Crystal & Symmetry & Functional & Result & measured \\
\hline
cerium(III) vanadium(III) oxide & P2$_{1}$/c & r2SCAN+U & electron effective mass along an axis tilted 14 degrees from [101] 8.2 m₀; m$_{e}$* (22° from [001]) 13 m₀; b-axis electron effective mass 15 m₀ & - \\
Sr2BN2I & P21/m & r²SCAN & modulus of elasticity in shear 15.2 GPa; Young modulus 40.0 GPa; Poisson's ratio 0.32; theoretical density 3.91 g/cm^3; bulk modulus B 35.8 GPa; A^U 0.40 & Sr2BN2I (monoclinic): density 3.936 g/cm³ (calculated from X-ray cell) \\
FePd4Pt3 & Pmmn & r²SCAN & DOS at E$_{F}$ 0.79 per eV per atom & - \\
C$_{20}$H$_{14}$O$_{10}$Zn & P$\bar{1}$ & r2SCAN+rVV10 & electron effective mass along an axis tilted 17 degrees from [01$\bar{1}$] 3.0 m₀; electron effective mass along an axis tilted 12 degrees from [1$\bar{1}$0] 12 m₀; electron effective mass along an axis tilted 17 degrees from [111] 45 m₀ & - \\
FeRh$_{2}$Cu & P4/mmm & r²SCAN & maximum local spin magnetic moment μ$_{spin}$ within a sphere 3.39 μB & - \\
LaYSc & P4/nmm & r²SCAN & mean La Bader volume 37.7 Å3; mean Y Bader volume 29.6 Å3; mean Sc Bader volume 29.8 Å3 & - \\
LaNiGe & I4$_{1}$md & r²SCAN & number of electrons in occupied 5d states per La atom 2.1; band center ε_5d − E$_{F}$ of occupied La states -2.37 eV; number of electrons in occupied 4f states per La atom 0.2; band center ε_4f − E$_{F}$ of occupied La states -1.49 eV; number of electrons in occupied 3d states per Ni atom 8.9; band center ε_3d − E$_{F}$ of occupied Ni states -1.77 eV & - \\
Rb$_{2}$NiS$_{2}$ & Immm & r2SCAN+rVV10 & E$_{form}$ -1.01 eV per atom & - \\
In$_{2}$GaBi & P4/mmm & r2SCAN+rVV10 & ε$_{2}$^inter(3 eV) 11; ε$_{2}$^inter(5 eV) 2.0 & - \\
Pd2SiTb & Pnma & r²SCAN & Tb 5d partial density of states at the Fermi level per eV per Tb atom 0.48; Pd 4d partial density of states at the Fermi level per eV per Pd atom 0.16; Si 3p partial density of states at the Fermi level per eV per Si atom 0.35 & - \\
C12H10Cd2N16 & P-1 & r2SCAN+rVV10 & electron band mass 41.00 m₀ & - \\
monoclinic Au$_2$CeRb$_2$Se$_4$ & #12 & r2SCAN+rVV10 & electron effective mass m$_{n}$* (density of states) 26 m₀; conduction band effective density of states N$_{c}$ at 300 K 3.3e+21 per cm³; energy offset of the second conduction band from the first 0.00 eV; hole mass 1.1 m₀; valence-band density-of-states effective mass 3.0 m₀; effective density of states in the valence band at 300 K 1.3e+20 per cm³ & - \\